Calculated properties

crystal; system; functional; remark; ionisation energy [eV]
WMoO4; sheet; PBE0@PBE; -; 7.21
W3MoTe8; sheet; DFT-PBEsol; -; 4.80
MoSe2; nanosheet; PBE+SOC; -; 5.20
GeSb2Se2Te2; sheet; rev-vdW-DF2; doubtful; 5.95